Calculated properties

Formula  Case  Theory  Remark  Bader partial charge of the reacting nickel atom at the transition state [e]
α-cristobalite SiO₂(101) with 4.9 single Si-OH groups per nm²  reaction O-Ni(acac)* + H2O → O-Ni(OH)* + Hacac (co-reactant's ligand exchange; following O-H* + Ni(acac)2 → O-Ni(acac)* + Hacac; the grafted Ni is bonded to one O and one OH of the surface), 1.63 nm² cell  r²SCAN+rVV10  the saddle may be that of another motion  1.34